Simulation summary

Crystal; Symmetry; Case; Functional; Formation enthalpy [eV per atom]; measured
GaAl2CrO6; R3; -; r2SCAN+U; -2.82; -
Rb₂MgI₄; I4/mmm, tetragonal; -; r2SCAN+rVV10; -1.47; -
Na₂CdO₂; Pbcn, orthorhombic; -; DFT-PBE; -1.18; -
CuAl₂Cl₈ (copper(II) tetrachloroaluminate); P2₁/c, monoclinic; -; r2SCAN+rVV10; -1.54; -
CaMo₂N₂; R-3m, rhombohedral; -; DFT (r2SCAN); -0.68; -
Ba₂B₆O₁₁; Pm, monoclinic; -; DFT (r2SCAN); -2.79; -
Eu₅Au₁₁In₄; I4, tetragonal; -; DFT-PBE; -0.63; -
RbCo₂In₉; P6/mmm, hexagonal; -; DFT (r2SCAN); -0.11; -
NaNi₃O₆; C2/m, monoclinic; -; r2SCAN+U; -0.95; -
CsMgFeP₂; P2₁/c, monoclinic; -; r2SCAN+rVV10; -0.58; -
FeBO₃ (iron borate); Pnma, orthorhombic; -; r2SCAN+U; -2.16; -
Ba2P2TeS5; P-1; -; r2SCAN+rVV10; -1.28; -
La₂OSe₂; P2₁/c, monoclinic; -; hybrid DFT (HSE06); -2.78; -
KCo₄Be₂As₂; P4/mmm, tetragonal; -; DFT (r2SCAN); -0.19; -
AgO; P6222; no spin; DFT (r2SCAN); -0.13; Ag2O2 (P21/c): formation enthalpy -5.8 kcal/mol (298 K)
BiTh₃Se₄Cl; Pm, monoclinic; -; HSEsol; -1.80; -